First-principles data

Calculations on NbRe5Te8 (P1) with r2SCAN+rVV10 yield a V/N of 25.4 Å³/atom. Calculations on CuN3 (I41/amd) with r2SCAN+rVV10 yield a V/N of 11.4 Å³/atom.